First-principles data

## AuCu3-type LaPd3
DFT-r2SCAN results
mass per unit volume: 10.26 g/cm³
E_hull (compound itself excluded from the hull): -59 meV/atom
cohesive energy of the solid: 4.88 eV/atom
DOS(E_F): 0.23 per eV per atom

## Cs4ZrSe4 (P-421c)
DFT-PBE results
mass per unit volume: 3.83 g/cm³
cohesive energy of the solid: 3.49 eV/atom

## La2PtSi3 (C2221)
DFT-r2SCAN results
mass per unit volume: 7.07 g/cm³
E_hull (compound itself excluded from the hull): 31 meV/atom
cohesive energy of the solid: 5.66 eV/atom
DOS(E_F): 0.35 per eV per atom

## Ca3Zn2Si4 (P-62m)
DFT-r2SCAN results
mass per unit volume: 3.20 g/cm³
E_hull (compound itself excluded from the hull): -22 meV/atom
cohesive energy of the solid: 3.62 eV/atom
DOS(E_F): 0.29 per eV per atom